Calculated properties

With r2SCAN+D4, we obtain for Nb$_3$Te$_2$I$_4$(100) (C2/m) a surface energy of 0.10 J/m².
With r2SCAN meta-GGA, we obtain for Li$_8$MgNi(001) (P4mm) a surface energy of 0.38 J/m².
Calculations on TmRu$_2$Si$_2$(001) (I4/mmm) (same facet, different termination) with r2SCAN meta-GGA yield a surface energy of 1.71 J/m².
Calculations on the (131) surface of Ba2Ca3B2C3N4 (Fmmm) with r2SCAN meta-GGA (remark: may be polar) yield a surface energy of 0.97 J/m².